r2SCAN gives hafnium aluminum boride (HfAlB4) [P6/mmm] (1 + 1 superlattice) a theoretical density of 7.477 g cm⁻³, a nearest-neighbor distance averaged over all atoms of 1.991 Å, a lattice parameter along the a axis of 3.042 Å, a lattice parameter c of 6.893 Å, an average distance between Hf and its 12 nearest neighbours of 2.536 Å and an average distance between Al and its 12 nearest neighbours of 2.387 Å.